Computed values

* bare Mo(110), surface Mo atom (bonded to H and 10 Mo, and to C of the adsorbate; level with the adsorbate-free surface's top heavy atom; one of 2 alike) beside the adsorbed product of the step NMe2* → MeN=CH2* + H* (earlier: NMe2 is adsorbed alone), coverage 0.89 per nm²: RPBE ΔSCF on r²SCAN+rVV10 geometries (remark: its lab check passed, but had no case like this; the product may have lower forms) core-level Mo 3d5/2 binding energy (from the Fermi level, calibrated to one measured line) 227.72 eV, core-level Mo 3d5/2 binding-energy shift (relative to the substrate's own line) -0.17 eV